DFT results

DD-PBE0 on HSE06 geometries gives Hf-site Ti complexed with interstitial H in HfZrO4 (Pc, no. 7) (polar orthorhombic phase, Hf and Zr in alternate (001) planes, charge 0, spin 1/2, about C1 symmetry, nucleus: Hf with 7 O at 2.02 to 2.26 Å, 3.99 Å from the atom with the most spin) (remark: hardly checked against measurements for such a metal; the isotropic part lacks core polarization) a ¹⁷⁷Hf Fermi contact hyperfine interaction of 1.34 MHz and a ¹⁷⁷Hf dipolar HFC A_dip (A∥ = A_iso + 2A_dip) of 0.13 MHz.
DD-PBE0 on HSE06 geometries gives O-site C complexed with Hf-site In in monoclinic HfO2 (charge 0, spin 1/2, on the O site with 3 Hf at a mean 2.08 Å, about C1 symmetry, nucleus: Hf with 7 O at 2.04 to 2.26 Å, 3.02 Å from the atom with the most spin) (remark: the isotropic part lacks core polarization) a ¹⁷⁷Hf Fermi contact hyperfine interaction of 29.4 MHz and a ¹⁷⁷Hf dipolar HFC A_dip (A∥ = A_iso + 2A_dip) of 1.98 MHz.
DD-PBE0 on HSE06 geometries gives Si-site Hf complexed with O-site S in α-quartz SiO2 (P3_221, no. 154) (charge -1, spin 1/2, about C1 symmetry, nucleus: Hf with 3 O at 1.94 to 1.97 Å and 1 S at 2.42 Å, part of the defect and with the most spin) (remark: hardly checked against measurements for such a metal; this charge is never the stable one; the orbital term is left out, and may be large; the isotropic part lacks core polarization) a ¹⁷⁷Hf Fermi contact hyperfine interaction of 281 MHz and a ¹⁷⁷Hf dipolar HFC A_dip (A∥ = A_iso + 2A_dip) of 16.2 MHz.
DD-PBE0 on HSE06 geometries predicts that Hf on In's site next to a vacancy of In in bixbyite In2O3 (Ia-3) (charge -1, spin 1/2, on the In site with 6 O at a mean 2.18 Å and the In site with 6 O at a mean 2.19 Å, about C1 symmetry, nucleus: Hf with 6 O at 1.97 to 2.24 Å, part of the defect, 5.39 Å from the atom with the most spin) (remark: this charge is never the stable one; the isotropic part lacks core polarization) has a ¹⁷⁷Hf Fermi contact hyperfine interaction of -0.03 MHz and a ¹⁷⁷Hf dipolar HFC A_dip (A∥ = A_iso + 2A_dip) of 0.02 MHz.